DFT results

## CuNi4Ta (space group F-43m)
DFT (PBEsol) results
direction-averaged Drude plasma frequency: 3.007 eV
bulk resistivity × MFP, directional mean: 14.19 10⁻¹⁶ Ω m²
Poisson's ratio (Voigt–Reuss–Hill average): 0.299
longitudinal wave speed cL in a polycrystal: 5.789 km s⁻¹
isotropic aggregate VS: 3.102 km s⁻¹
Debye characteristic temperature from elastic data: 455.2 K

## Cu4MgP2 (space group P4_2/mnm), -0.8% biaxial strain in the (001) plane
DFT (PBEsol) results
density of states N(E) averaged over approximately EF ± 0.4 eV: 0.165 states/eV per atom
energy relative to the unstrained structure: 0.923 meV/atom
average in-plane stress (tensile positive): -1.377 GPa

## Al3B2As5 (space group Imm2), on the lattice of Al3B2P5
r2SCAN meta-GGA results
mean distance to the closest neighbouring atom: 2.144 Å
average distance from the As site to the atoms in its nearest-neighbour shell: 2.179 Å

## Ag2AlGaSe2Te2 (space group C2)
PET-MAD-S 1.6 (machine-learned potential) results
polycrystalline shear modulus in the Voigt-Reuss-Hill approximation: 15.05 GPa
Young's modulus (Voigt–Reuss–Hill average): 40.82 GPa
Poisson's ratio (Voigt–Reuss–Hill average): 0.356
longitudinal wave speed cL in a polycrystal: 3.517 km s⁻¹
isotropic aggregate VS: 1.661 km s⁻¹
Debye characteristic temperature from elastic data: 184.1 K

## BiO6SbSr (space group P312), -1.5% uniaxial strain along [11-20]
r2SCAN meta-GGA results
mean transverse strain ε_trans: 0.572 %

## Cs4Mg2Cd2As3P (space group Fmm2)
r2SCAN meta-GGA results
lowest optical-branch frequency at the BZ center (negative for an imaginary mode): 52.94 1/cm

## antifluorite Mg2Ge (space group Fm-3m)
PET-OMAD-S (machine-learned potential) results
enthalpy of formation: -0.29 eV per atom
experimental value: formation enthalpy = -115 kJ/mol, or -0.399 eV/atom (CaF2 type (C1), 298 K)

## CHf2S (space group R-3m)
DFT (PBEsol) results
enthalpy of formation: -1.35 eV per atom

## NS3Y4 (space group I4/mmm)
HSE06 hybrid DFT results
average volume per atom: 19.4 A^3/atom

## KLa2NbO6 (space group C2/m)
GW (G0W0 from HSE06) results
calculated Eg: 5.87 eV

## AgTiZn (space group P-6m2)
HSE06 hybrid DFT results
lowest optical-branch frequency at the BZ center (negative for an imaginary mode): 44.67 1/cm

## IrIn2 (space group Fm-3m)
AM05+SOC results
density of states N(E) averaged over approximately EF ± 0.2 eV: 0.497 states/eV per atom
mean Fermi velocity ⟨vF⟩: 7.823 10⁵ m/s

## Pb3S3SeZn (space group P3m1)
M06-SX results
calculated lowest direct band-gap energy E_dir: 2.193 eV

## Al2BGaN4 (space group I-42m), at 9 GPa
LC-ωPBE results
calculated Eg: 9.54 eV

## Cd2Hg2SeS3 (space group C2)
TPSS results
remark: doubtful: it includes the strain energy of another functional's geometry
enthalpy of mixing ΔH_mix from the I-42d end members CdHgSe2 and CdHgS2: 2.826 meV/atom

## ordered Al0.5In0.5P0.25As0.25Sb0.5 (space group Fmm2), +2% uniaxial strain along [100], other dimensions held
HSEsol results
lowest optical-branch frequency at the BZ center (negative for an imaginary mode): 65.68 1/cm

## titanium nitride bromide (TiNBr) (space group R-3m), -3% uniaxial strain along [11-20], other dimensions held
rVV10 results
calculated lowest direct band-gap energy E_dir: 1.054 eV

## GaLa2Pt (space group P4/mmm)
WC results
enthalpy of formation: -0.76 eV per atom

## MoGeSi (space group P-62m)
HSE06 hybrid DFT results
enthalpy of formation: 0.19 eV per atom

## aluminum nitride (AlN) (space group P4_2/mnm)
MS2 results
remark: doubtful: it includes the strain energy of another functional's geometry
enthalpy of formation: -1.44 eV per atom
experimental value: AlN (hexagonal, P63mc): formation enthalpy = -318 kJ/mol, or -1.65 eV/atom (298.15 K)

## ordered Ga0.5Al0.5N (space group R3m), at 4 GPa
HSE06 hybrid DFT results
average volume per atom: 10.7 A^3/atom

## ordered AgZnAl0.5Ga0.5Te3 (space group P1)
DFT-LDA results
remark: doubtful: the gap is so narrow that the bands may be inverted
reciprocal of the direction-averaged inverse hole effective mass: 0.574 m_0

## GePRh2Sr (space group I4mm)
BEEF-vdW results
remark: doubtful: it relaxed to a cell whose proportions differ from the given one's by over 8%
density of states N(E) averaged over approximately EF ± 0.2 eV: 0.441 states/eV per atom

## GeZr2O6 (space group Cm)
HSE06 hybrid DFT results
calculated Eg: 4.30 eV

## GePV (space group P4/nmm)
DFT-LDA results
density of states N(E) averaged over approximately EF ± 0.2 eV: 0.320 states/eV per atom

## H4Mg2Pd (space group I4/mmm)
DFT (PBEsol) results
enthalpy of formation: -0.26 eV per atom

## CdF2I2Rb2 (space group I4/mmm)
SOGGA results
average volume per atom: 27.8 A^3/atom

## B2Ga3Sb5 (space group Imm2)
PET-MAD-S 1.6+D3(BJ) (machine-learned potential) results
enthalpy of formation: 0.08 eV per atom

## BeS4Zn3 (space group P-43m), -0.8% uniaxial strain along [001]
HSE06 hybrid DFT results
calculated Eg: 4.01 eV

## ordered Zr0.5Ti0.5NiGe2 (space group P4mm), at 5 GPa
rev-vdW-DF2 results
average volume per atom: 14.9 A^3/atom

## LaLuMgO6Si (space group R3)
DFT (PBEsol) results
average ε∞: 4.411
directionally averaged long-wavelength refractive index: 2.100
refractive index difference ne − no: -0.032

## CrCuGa2Rh4 (space group P4/mmm), at 10 GPa
HSE06 hybrid DFT results
average volume per atom: 12.7 A^3/atom